First-principles data

rock-salt LuN, (001) slab, 11.7 Å thick by TPSS (remark: doubtful: it includes the strain energy of another functional's geometry) => surface energy 1.23 J/m²
Pb4SiGe in P4/mmm, (101) slab, 16.6 Å thick by SevenNet-0 (machine-learned potential) => surface energy 0.25 J/m²